DFT results

formula, symmetry, system, theory, remark, result
monoclinic TaNb2Se6H3, "Cm, monoclinic", -, TASK, doubtful, average electron effective mass 0.82 m0
LiCd2AlSe4, I-4, at 2 GPa, r2SCAN, without LO-TO splitting, ω_max(Γ) 395 cm-1
tetragonal MoIr, "P4/mmm, tetragonal", -, HSE12s, -, lowest zone-center optical phonon frequency (negative if imaginary) 143.5 cm-1
orthorhombic TaW2Ti, "Imm2, orthorhombic", fixed TaW2Mo cell, HSE06, -, computed electronic band gap 0.00 eV